DFT results

compound  symmetry  system  method  substitutional energy [eV]
ZrTi4N2  R-3m  Fe substituting for Ti (site 2 of 2), 1 in 16  r2SCAN  1.97